{"compound": "rhombohedral K₃Mn₂O₈", "space_group": "R3m, rhombohedral", "method": "hybrid DFT (HSE06)", "heat of formation [eV per atom]": -1.3}
{"compound": "InGaHf2N2Cl2", "space_group": "P-3", "method": "r²SCAN+rVV10", "net spin moment [Bohr magnetons per atom]": 0.0}
{"compound": "monoclinic IrAl₄", "space_group": "C2/m, monoclinic", "method": "G₀W₀@r²SCAN", "G0W0 quasiparticle lifetime of electrons 2 eV above the Fermi level [fs]": 16.9, "electron IMFP at 2 eV (G0W0) [nm]": 10.2, "electron IMFP at 5 eV (G0W0) [nm]": 2.9, "τ_h at 2 eV (G₀W₀) [fs]": 8.9, "G0W0 hole inelastic mean free path at 2 eV [nm]": 4.9}
{"compound": "(SF3)(BF4)", "space_group": "Pnma", "system": "element: S", "method": "the Bethe-Salpeter equation for an X-ray absorption spectrum (on r²SCAN's bands)", "BSE absorption cross-section at the first S K-edge peak [Mb]": 1.44}
{"compound": "tetragonal CuZn₂GaS₄", "space_group": "I-42m, tetragonal", "method": "DFT (r2SCAN)", "heat of formation [eV per atom]": -0.8}
{"compound": "Ca2Lu2TaN5", "space_group": "C2", "method": "DFT (r2SCAN)", "cell volume per atom [Å^3/atom]": 13}
{"compound": "orthorhombic GeAs₂", "space_group": "Pnma, orthorhombic", "method": "r²SCAN+rVV10", "heat of formation [eV per atom]": 0.0}
{"compound": "Cu3GaS4", "space_group": "I-42m", "method": "DFT (r2SCAN)", "shear modulus G [GPa]": 25, "Young's modulus [GPa]": 69}